{"formula": "La5Ni2As", "sg": "I4/mcm", "xc": "r²SCAN", "number of electrons in occupied 5d states per La atom": 2.3, "DOS-weighted average of E − EF over occupied La 5d states [eV]": -1.78, "number of electrons in occupied 4f states per La atom": 0.2, "DOS-weighted average of E − EF over occupied La 4f states [eV]": -1.48, "number of electrons in occupied 3d states per Ni atom": 8.8, "DOS-weighted average of E − EF over occupied Ni 3d states [eV]": -2.02}
{"formula": "AgZn6In", "sg": "No. 25", "xc": "r²SCAN", "single-crystal elastic constant C11 [GPa]": 65.6, "single-crystal elastic constant C12 [GPa]": 73.3, "single-crystal elastic constant C13 [GPa]": 78.5, "single-crystal elastic constant C22 [GPa]": 116, "single-crystal elastic constant C23 [GPa]": 63.9, "single-crystal elastic constant C33 [GPa]": 126}
{"formula": "RhAuBi3", "sg": "P21/c", "xc": "r2SCAN+rVV10", "orbital-resolved DOS at EF for Rh 4d (eV⁻¹ per Rh atom)": 0.55, "orbital-resolved DOS at EF for Au 5d (eV⁻¹ per Au atom)": 0.12, "orbital-resolved DOS at EF for Bi 6s (eV⁻¹ per Bi atom)": 0.046, "orbital-resolved DOS at EF for Bi 6p (eV⁻¹ per Bi atom)": 0.50}
{"formula": "ZnWO4", "sg": "No. 14", "xc": "r²SCAN", "K/μ": 2.19, "P-wave velocity VP [km s⁻¹]": 6.18, "speed of sound (transverse waves) [km s⁻¹]": 3.29, "average speed of sound [km s⁻¹]": 3.68, "θD [K]": 491, "κph,min [W/mK]": 1.4}
{"formula": "CaS2O7", "sg": "No. 2", "xc": "HSE06", "theoretical min. direct gap [eV]": 7.70, "theoretical SOC-corrected band gap [eV]": 7.68}
{"formula": "LaCoTeO6", "sg": "No. 149", "xc": "r2SCAN+U", "⟨V_Bader⟩(La) [Å3]": 19.1, "⟨V_Bader⟩(Co) [Å3]": 7.2, "⟨V_Bader⟩(Te) [Å3]": 8.5, "⟨V_Bader⟩(O) [Å3]": 13.6}
{"formula": "Na3EuF7", "sg": "Cm", "xc": "r2SCAN shifted to the HSE06 gap", "refractive index along the b axis at 589 nm": 1.26, "refractive index at 589 nm for light polarized at 6° to a": 1.04, "RI at 589 nm (close to the ab-plane normal)": 1.25}
{"formula": "Sc2Se", "sg": "Pnma", "xc": "r²SCAN", "average QTAIM charge of Sc [e]": 0.91, "average QTAIM charge of Se [e]": -1.74}
{"formula": "Ac2MgVO6", "sg": "R-3", "xc": "r2SCAN+U", "net magnetization [μ_B/atom]": 0.1}
{"formula": "YNiAl", "sg": "Pnma", "xc": "r²SCAN", "average QTAIM charge of Y [e]": 1.54, "average QTAIM charge of Ni [e]": -2.20, "average QTAIM charge of Al [e]": 0.66}
{"formula": "C7H4CdN4O3", "sg": "No. 14", "xc": "r2SCAN+rVV10", "⟨V_Bader⟩(Cd) [Å3]": 16.4, "⟨V_Bader⟩(C) [Å3]": 6.9, "⟨V_Bader⟩(O) [Å3]": 17.0, "⟨V_Bader⟩(N) [Å3]": 13.5, "⟨V_Bader⟩(H) [Å3]": 6.0}
{"formula": "gamma-brass Ag5Cd8", "xc": "r²SCAN", "first-neighbor distance r(Ag–Cd) [Å]": 2.85}
{"formula": "Na2CuIrF7", "sg": "No. 74", "xc": "r²SCAN", "volume per atom [A^3/atom]": 13}
{"formula": "KBS2", "sg": "No. 167", "xc": "r2SCAN+SOC", "SOC-induced valence-band spin splitting [meV]": 0.00, "spin-splitting coefficient αVB [eV Å]": 0.00, "spin splitting ΔCB [meV]": 0.00, "linear spin-splitting coefficient of the conduction band [eV Å]": 0.00}
{"formula": "C28H28Br2N4O10Zn", "sg": "No. 2", "xc": "r2SCAN+rVV10", "volume per atom [A^3/atom]": 10}
{"formula": "VNi3Ga2", "sg": "P4/mmm", "xc": "r²SCAN", "mean combined spin moment of each V atom and the polarization it induces [μ_B]": 2.14}